Computed values

formula	system	functional	remark	Bader charge on K for defect charge state q = -1 [e]
gallium phosphide	interstitial K atom (K$_\text{i}$)	r2SCAN	this charge state isn't settled	0.63